First-principles data

formula, system, functional, remark, shift in adsorption energy vs. the clean surface (positive if weaker) [eV]
H2O/Ru(0001) precovered with dmbd at a density of 1.3 nm⁻², "1.59 nm² cell, dmbd: 2,3-dimethylbutadiene", r2SCAN+rVV10//rev-vdW-DF2, the same calculation in rev-vdW-DF2 missed its lab check on clean surfaces; the clean surface's cell may differ in width, 0.05
Mo((CH3)3CN)2(N(CH3)2)2 adsorbed on Mo(321) precovered with 1.8 (CH3)3CN per nm², 1.67 nm² cell, r2SCAN+rVV10//rev-vdW-DF2, the same calculation in rev-vdW-DF2 missed its lab check on clean surfaces; it may split as it lands; an adsorbed state may be short-lived, 1.10